We ran ωB97M-V/SMD//B3LYP-D4 on aqueous Si-O scission with the HF/H₃O⁺ pair as the etchant (SiH₂(GeH₃)-OH cluster for SiGe) (3 further explicit waters, etchant at 1 mol/L, its parts already together, associative path) (remark: this method missed its lab check) and found that its ΔE_el(separated reactants → reactant complex) is -38.4 kJ/mol, its electronic energy ΔE of transition state 1 (3 hydrogen transfers and Si–F bond formation) referenced to the free reactants is -10.3 kJ/mol, its adduct-intermediate electronic energy measured from the reactants at infinite separation is -61.4 kJ/mol and its electronic energy ΔE of the product complex referenced to the free reactants is -60.7 kJ/mol.
We ran r²SCAN+rVV10 on polar orthorhombic (Pca21) Hf₀.₅Zr₀.₅O₂ with Al on 6.25% of the cation sites and P on 6.25% of the cation sites (stress-free, one quasi-random Hf14Zr14Al2P2O64 cell) and found that its P effective coordination number is 4.0, its mean bond length of phosphorus atoms is 1.561 Å, its O effective coordination number is 2.9 and its mean bond length of oxygen atoms is 2.031 Å.
When the reaction Si-N + HCl → Si-Cl + H-N of one molecule with one Si-N bond in silicon-rich hydrogenated amorphous silicon nitride (SiN:H) with 13% H (modelled as Si52N56H16) (mean over 3 typical bonds) is calculated with rev-vdW-DF2 on r²SCAN+rVV10 geometries (remark: the same calculation in r2SCAN+rVV10 missed its lab check on reaction energies; the glass is a bond-switching model; many such bonds gave no path; at some sites the attacked bond doesn't fully break), the energy of reaction from the separated gas molecule and glass, negative when energetically favored is 0.67 eV.
We ran B3LYP-D4/C-PCM on the first transition state in the aqueous cleavage of the Si-Ge bond of Si(OH)2-Ge on an edge of a ten-atom cage cut from silicon and capped with H, as on a (100) face, with Si elsewhere (a cluster model of SiGe) by HF (3 further explicit waters, etchant at 1 mol/L, associative path; at this point: Si-F forms and H transfer) and found that its Si–Ge(leaving group) distance is 2.450 Å, its unsigned wavenumber of the imaginary mode is 181 cm-1, its length of the partially formed Si-F bond is 2.207 Å and its angle θ between the incipient bond and the bond to the leaving group (LG) is 174 degrees.